* Mn<sub>2</sub>SnSe<sub>4</sub> in I-42m, in the unit cell of Mn<sub>2</sub>GeSe<sub>4</sub>: PET-OMat-S (machine-learned potential) (remark: doubtful: it relaxed to a cell whose proportions differ from the given one's by over 8%) bulk modulus 30 GPa